Calculated properties

CaPt2GaPb in P4/nmm, (001)-plane biaxial strain: -1.6% / optB88-vdW / density of states within about 0.2 eV of the Fermi level: 0.474 states/eV per atom
Fe2PtAl3 in P4/mmm / r2SCAN+SOC / density of states within about 0.2 eV of the Fermi level: 0.679 states/eV per atom / largest spin moment on one atom: 0.147 μB / largest orbital moment on one atom, in size: 0.010 μB
Sc4SnAsTe2 in P2/m, lattice parameters set to Sc4GeAsTe2 values / r2SCAN+rVV10 / density of states within about 0.2 eV of the Fermi level: 0.325 states/eV per atom
A15 Ti3Ir, ε_[110] = +0.75%, uniaxial / revTPSS (remark: doubtful: the cells may differ in a second way, such as a distortion that only some of them made, so their differences needn't come from the stated change) / density of states within about 0.2 eV of the Fermi level: 1.230 states/eV per atom
Ba2PtCu in R3m / DFT (LDA) / density of states within about 0.2 eV of the Fermi level: 0.939 states/eV per atom / mean Fermi velocity: 2.917 10⁵ m/s
WAl8 in I4/mmm / rev-vdW-DF2 / density of states within about 0.2 eV of the Fermi level: 0.492 states/eV per atom
SbInPAs in R3m, at 2 GPa / rev-vdW-DF2 / density of states within about 0.2 eV of the Fermi level: 0.229 states/eV per atom / mean Fermi velocity: 5.185 10⁵ m/s
Ba3ScO in Pm-3m / DFT (LDA) / density of states within about 0.2 eV of the Fermi level: 1.655 states/eV per atom
1T-HfTe2 in P-3m1, +1.6% uniaxial strain along [11-20], other dimensions held / DFT (LDA) / density of states within about 0.2 eV of the Fermi level: 0.274 states/eV per atom / mean Fermi velocity: 4.033 10⁵ m/s / energy relative to the unstrained cell: 1.948 meV/atom / uniaxial stress, positive in tension: 1.404 GPa
Pt5SnSb in P4/mmm, under 3 GPa / BLYP / density of states within about 0.2 eV of the Fermi level: 0.425 states/eV per atom
IrCoZnGa in F-43m / DFT (LDA) / density of states within about 0.2 eV of the Fermi level: 0.419 states/eV per atom / mean Fermi velocity: 5.343 10⁵ m/s
WIr2Ga in P4/mmm / vdW-DF3-opt1 / density of states within about 0.2 eV of the Fermi level: 0.370 states/eV per atom / mean Fermi velocity: 6.549 10⁵ m/s
diindium sulfide in C2/m / WC / density of states within about 0.2 eV of the Fermi level: 0.208 states/eV per atom
YPb2 in Cmcm / SCAN / density of states within about 0.2 eV of the Fermi level: 0.465 states/eV per atom
Be5Fe in F-43m, -3% uniaxial strain along [001] / DFT-PBEsol / density of states within about 0.2 eV of the Fermi level: 0.532 states/eV per atom / spin polarisation near the Fermi level: -51.61 % / largest spin moment on one atom: 1.248 μB / magnetocrystalline anisotropy (positive for an easy axis): -0.021 meV/atom / magnetocrystalline anisotropy per volume (positive for an easy axis): -0.426 MJ/m³ / orbital moment of the most magnetic element: 0.083 μB
manganese tetraboride in Pnnm, ε_[001] = -1.5%, uniaxial / DFT-PBEsol / density of states within about 0.2 eV of the Fermi level: 0.214 states/eV per atom / spin polarisation near the Fermi level: -5.22 % / largest spin moment on one atom: 0.531 μB / energy relative to the unstrained cell: 2.419 meV/atom / uniaxial stress, positive in tension: -6.922 GPa
Ru2CoNi2Al3 in R3m, +1% uniaxial strain along [1-100] / hybrid DFT (HSE06) (remark: doubtful: the cells may be in different spin or electronic states, so their differences needn't come from the stated change) / density of states within about 0.2 eV of the Fermi level: 0.242 states/eV per atom / spin polarisation near the Fermi level: -6.87 % / largest spin moment on one atom: 2.353 μB
TaMoW2 in Fm-3m / hybrid DFT (HSE06) / density of states within about 0.2 eV of the Fermi level: 0.304 states/eV per atom
B11 TiAg in P4/nmm, +1.6% uniaxial strain along [110], other dimensions held / DFT (LDA) / density of states within about 0.2 eV of the Fermi level: 0.501 states/eV per atom
In3S4 in P-43m / hybrid DFT (HSE06) / density of states within about 0.2 eV of the Fermi level: 0.301 states/eV per atom / energy relative to the Fd-3m structure: 41.98 meV/atom
CrRh3 in Pm-3m / mBEEF / density of states within about 0.2 eV of the Fermi level: 0.921 states/eV per atom / mean Fermi velocity: 5.164 10⁵ m/s / spin polarisation near the Fermi level: 22.85 % / largest spin moment on one atom: 2.835 μB
AgCu2Bi4 in R-3m, under 3 GPa / DFT-PBEsol / density of states within about 0.2 eV of the Fermi level: 0.418 states/eV per atom
ZrTaNi2Ge4 in P4mm / DFT (r2SCAN) / density of states within about 0.2 eV of the Fermi level: 0.745 states/eV per atom
MnPd in P4/mmm, (001)-plane biaxial strain: +3% / PBEsol+SOC (remark: not the ground state; doubtful: the k-mesh, or the interpolation on it, may be too coarse) / density of states within about 0.2 eV of the Fermi level: 0.513 states/eV per atom
Pd3TeSe5 in R3 / r2SCAN-L / density of states within about 0.2 eV of the Fermi level: 0.422 states/eV per atom
YGaSn in P6/mmm, lattice parameters set to PuGaSn values / DFT (r2SCAN) / density of states within about 0.2 eV of the Fermi level: 0.442 states/eV per atom
YGaGe in P63/mmc, lattice parameters set to YSiGe values / DFT-PBEsol (remark: doubtful) / density of states within about 0.2 eV of the Fermi level: 0.282 states/eV per atom
Nb4Mo3Ni2 in P-3m1, -2.25% uniaxial strain along [1-100] / DFT (LDA) / density of states within about 0.2 eV of the Fermi level: 1.081 states/eV per atom
Mo4Co3Cu3 in P3m1 / DFT-PBEsol / density of states within about 0.2 eV of the Fermi level: 1.042 states/eV per atom / spin polarisation near the Fermi level: -15.08 % / largest spin moment on one atom: 1.570 μB
Ga2AlP2As in I4/mmm, lattice parameters set to In2AlP2As values / optB88-vdW / density of states within about 0.2 eV of the Fermi level: 0.575 states/eV per atom
NbRh5 in Cmmm, (010)-plane biaxial strain: -1.6% / DFT (r2SCAN) / density of states within about 0.2 eV of the Fermi level: 0.770 states/eV per atom / energy relative to the unstrained cell: 10.73 meV/atom / mean in-plane stress, positive in tension: -7.365 GPa
SrPd2In in Pmma / SCAN / density of states within about 0.2 eV of the Fermi level: 0.384 states/eV per atom